1. CCHCH2CCCHCHC* fragmentation step giving CCH2CHC* + CCHCHC* on an Ru(0001) slab: RPBE//rev-vdW-DF2 (remark: close to its periodic image, so may depend on the cell's size) transition-state energy relative to the adsorbed reactant 0.88 eV